Computed values

* bare TiN(100), Mo(CO)6 adsorbed on a full inhibitor layer of butylphosphonic acid (bound by BuPO3H2 → PC4H10O3* + ½ H2; 5.6 per nm²), 1.78 nm² cell: r²SCAN+rVV10 shortest distance from the molecule's O to an inhibitor's H 2.53 Å, height of the precursor's Mo above the undisturbed layer's top heavy atom 3.9 Å, net Bader charge of the adsorbed molecule -0.02 e